According to MACE-MPA-0+D3(BJ) (machine-learned potential), monoclinic InZnLiSe3 in Cm has a lowest ω_opt(Γ) (< 0 if imaginary) of 52.14 cm⁻¹. According to DFT-r2SCAN, trigonal ordered Ge0.2Si0.8C in P3m1 has a volume per atom of 10.6 Å^3/atom. According to SCAN, trigonal Ta2HfBaO8 in P-3m1 has a volume per atom of 17.8 Å^3/atom. According to DFT-r2SCAN, trigonal Sn4CuAuCo2 in P-3m1 has a bulk modulus of 113 GPa. According to DFT-r2SCAN, tetragonal CuKPb2S2F2 in P-4m2 (keeping the Pb2AgCuS2F2 lattice) has a hole conductivity effective mass (directional harmonic mean) of 0.915 m_e. According to EAM (force field), rhombohedral WZr6 in R-3 has a lowest ω_opt(Γ) (< 0 if imaginary) of 32.90 cm⁻¹. According to BEEF-vdW, Cu2ZnSnS4 in I-4 (+1.6% biaxial strain in the (110) plane) (remark: doubtful: the gap is so narrow that the bands may be crossed or inverted) has a calculated band-gap energy of 0.11 eV. At the DFT-r2SCAN level, orthorhombic Al6Ru2Mo in Fmmm shows a DOS near E_F (about ±0.2 eV) of 0.653 states/eV per atom. According to DFT-r2SCAN, orthorhombic PdPt in Pmmn has a volume per atom of 15.1 Å^3/atom. At the HSE06+D3 level, triclinic GaHgCl4 in P-1 (+1.2% [100] uniaxial strain) shows a calculated band-gap energy of 3.96 eV. At the rSCAN level, tetragonal SnAl2BaO6 in P4/mmm (remark: doubtful: the average over energy may be far from the value at the Fermi level itself, and can even change the other way) shows a DOS near E_F (about ±0.2 eV) of 0.150 states/eV per atom. At the RPA@r2SCAN level, hexagonal ordered Ti2CTe0.5Se0.5 in P-6m2 shows an E_form of -1.00 eV atom⁻¹. At the DFT-HSE06 level, hexagonal BiInAuNi3 in P-6m2 shows a DOS near E_F (about ±0.2 eV) of 0.318 states/eV per atom. According to N12, trigonal Mn2CaAs2 in P-3m1 (remark: not the ground state) has a volume per atom of 17.5 Å^3/atom. At the DFT-r2SCAN level, tetragonal Ti2CdSrN4 in P4mm shows an E_form of -1.21 eV atom⁻¹. At the MACE-MPA-0 (machine-learned potential) level, tetragonal NbBAsO in P4/nmm shows a volume per atom of 12.8 Å^3/atom.